First-principles data

hybrid DFT (HSE06) gives the Si_Ge defect (site 1 of 3) in orthorhombic La2Ni3AlGe4 (space group C222, orthorhombic) (1 out of 12) a density of states within about 0.4 eV of the Fermi level of 0.310 states/eV per atom.